Computed values

Within DFT-PBEsol, CdAlSbSe [R3m] is found to have a direction-averaged hole mass m_h (harmonic mean) of 0.154 mₑ, an arithmetic mean of the Voigt and Reuss shear moduli of 22.32 GPa, an E_VRH of 58.56 GPa, a C11 of 85.99 GPa and a C12 of 35.68 GPa.
A (11-20)-oriented surface of ordered Cd0.25Hg0.75Te [R3m] (thickness t = 9.2 Å) was studied in DFT-HSE06 (remark: doubtful: the cells may differ in a second way, such as a distortion that only some of them made, so their differences needn't come from the stated change), where its VBM depth below vacuum equals 5.4 eV.
Within vdW-DF2, Al substituting for Fe in Fe2Co3Pt3 [Pmmm] (1 in 8) is found to have a D(E) averaged from about 0.4 eV below to about 0.4 eV above E_F of 1.073 states/eV per atom, a spin polarisation in the vicinity of the Fermi level of -35.91 %, a cell spin magnetic moment of 42.05 μB and a maximum spin magnetic moment on a single atom of 2.791 μB.
Within DFT-HSE06, CaMgO4 [P21/c] is found to have a heat of formation of -1.9 eV atom⁻¹.
Within DFT-PBEsol, La2PuB6C3 [R-3m] (remark: not the ground state) is found to have a mean atomic volume of 12 A^3/atom.
Within MACE-MPA-0 (machine-learned potential), Ga substituting for Al (next to 3 As and 1 Sb) in In5Al2As4Sb3 [Cm] (1 in 6) is found to have a ΔE_sub of 0.1 eV.
Within DFT-PBEsol, a (010)-oriented surface of TiAl [Pmma] (thickness t = 5.8 Å) is found to have a D(E) averaged from about 0.2 eV below to about 0.2 eV above E_F of 1.396 states/eV per atom.
Neutral H_{i} in Sr4HfO6 [R-3c] (relative to the pure elements, supercell of 44 atoms) was studied in DFT-PBEsol, where its formation energy E_f equals 2.0 eV.
Within HISS, neutral Vac_{Se} (site 3 of 4) in TaSn2S2Se4 [P3m1] (cell size N_atoms = 36) is found to have a D(E) averaged from about 0.4 eV below to about 0.4 eV above E_F of 0.197 states/eV per atom.
Within MS-B86bl, Ti2PtCuAl2 [P-6m2] is found to have a D(E) averaged from about 0.2 eV below to about 0.2 eV above E_F of 0.826 states/eV per atom.
Within DFT-HSE06, Pd_{Sn} in α-SnS [Pnma] (1-in-16 replacement) is found to have an a-axis length of 11.06 Å, a unit-cell parameter b of 3.959 Å, a lattice constant c of 4.565 Å, an average distance from the dopant site to its 3 nearest neighbors of 2.346 Å and a change in cell volume per atom of -1.441 %.
Within DFT-PBEsol, Sc4Hf5ZrCo4 [P1] is found to have a mean atomic volume of 19 A^3/atom.
CoAl7 [P2/m] was studied in DFT-PBEsol, where its D(E) averaged from about 0.4 eV below to about 0.4 eV above E_F equals 0.468 states/eV per atom.
Within DFT (LDA), a sheet of 1T-CrTe2 [P-3m1] (1 layer) is found to have a D(E) averaged from about 0.2 eV below to about 0.2 eV above E_F of 0.764 states/eV per atom, a spin polarisation in the vicinity of the Fermi level of 74.34 % and a maximum spin magnetic moment on a single atom of 2.423 μB.
Cr_{Fe} in edgarite (Nb3FeS6) (1-in-4 replacement) was studied in DFT-r2SCAN (remark: doubtful: the run may have ended in a false, metastable or unconverged electronic or spin state), where its D(E) averaged from about 0.4 eV below to about 0.4 eV above E_F equals 0.258 states/eV per atom, its spin polarisation in the vicinity of the Fermi level equals 54.83 %, its cell spin magnetic moment equals 6.235 μB and its maximum spin magnetic moment on a single atom equals 2.917 μB.
A thin film exposing the (100) face of MoRu2Ni (film thickness ca. 8 Å, Miller–Bravais indices {11-20} in the underlying hexagonal lattice) was studied in DFT-HSE06, where its D(E) averaged from about 0.2 eV below to about 0.2 eV above E_F equals 0.731 states/eV per atom.
Within r2SCAN+D3(BJ)+SOC, the (11-20) surface of BaRhPd2Ga4 [R-3m] (10.6 Å film) is found to have a D(E) averaged from about 0.2 eV below to about 0.2 eV above E_F of 0.601 states/eV per atom.
Within DFT-r2SCAN, neutral Vac_{O} (site 2 of 3) in NbTi3O8 [C2/m] (cell size N_atoms = 36) is found to have an average outward movement of the atoms coordinating the defect site of 0.271 Å and a maximum host-atom displacement Δr_max of 0.335 Å.
Within MS2, Ti4BiSb3 [R3] is found to have a D(E) averaged from about 0.4 eV below to about 0.4 eV above E_F of 0.606 states/eV per atom.
Within HSE12s, Hf6GaBi2 [P-62m] is found to have a mean atomic volume of 22 A^3/atom.
A neutral Ta vacancy (4-fold site) in Ta4SiC2 [Cmcm] (42-atom cell) was studied in r2SCAN+SOC, where its D(E) averaged from about 0.4 eV below to about 0.4 eV above E_F equals 0.332 states/eV per atom.
A neutral Ge-on-Na antisite (site 1 of 2) in Na2CdGeO4 [I-4] (40-atom cell, from the pure elements) was studied in MS1 (remark: doubtful: it includes the strain energy of another functional's geometry), where its formation energy E_f equals 3.8 eV.
Within DFT-r2SCAN, the (001) surface of Mo5Al3 [I4/mcm] (11.1 Å film) is found to have a D(E) averaged from about 0.2 eV below to about 0.2 eV above E_F of 0.639 states/eV per atom.
Sb4S2SeTe3 [Cm] was studied in PBEsol+D3(BJ), where its calculated minimum direct energy gap equals 0.528 eV.
A (001)-oriented surface of VTaO4 [P2_1/c] (thickness t = 5.0 Å) was studied in PET-OMat-S (machine-learned potential), where its surface energy σ equals 1.2 J/m².
Neutral Vac_{Nb} (next to 12 Fe and 4 Nb) in Nb3Fe7CoAl [P3m1] (relative to the pure elements, supercell of 36 atoms) was studied in MACE-MPA-0 (machine-learned potential) (remark: not the ground state), where its formation energy E_f equals 2.7 eV.
Mo substituting for Ti in Ti3Pt [Pm-3n] (1 in 24) was studied in AM05 (remark: doubtful: it includes the strain energy of another functional's geometry), where its ΔE_sub equals 0.1 eV.
A (101)-oriented surface of Pt2Ag3 [I4/mmm] (thickness t = 5.5 Å) was studied in DFT-r2SCAN, where its work function equals 4.7 eV.
Within MACE-MPA-0 (machine-learned potential), S_{Te} (site 2 of 2) in Pt3Se4Te2 [R3] (1-in-8 replacement) (remark: doubtful: it includes the strain energy of another functional's geometry) is found to have a ΔE_sub of 0.2 eV.
Within PBEsol+D3(BJ), CsRbSr2Sb2 [P4mm] is found to have an average electron effective mass of 0.21 mₑ.
Within SOGGA, the (10-10) surface of CaScSe2 [R-3m] (3.4 Å film) is found to have a D(E) averaged from about 0.2 eV below to about 0.2 eV above E_F of 0.851 states/eV per atom.
Within HISS, Sr2MnO3Cl [P4/nmm] is found to have a magnetic moment of 0.6 μB/atom.